compound, space group, system, method, remark, result
ordered Ga0.75Al0.25N, "Amm2, no. 38", -, GGA-PBEsol, -, mean electron effective mass 0.20 m_e
Co4GePb, "P-6m2, no. 187", -, SevenNet-0 (machine-learned potential), -, volume 13.4 Å³/atom
MgAl3, Cmmm, "+3% biaxial strain in the (001) plane, other dimensions held", MEAM (force field), -, "energy relative to the unstrained cell 13.16 meV/atom; mean in-plane stress, positive in tension 3.608 GPa"
CaTiO2Te, "P3m1, no. 156", -, SevenNet-0 (machine-learned potential), without LO-TO splitting, highest zone-center phonon frequency 529 cm-1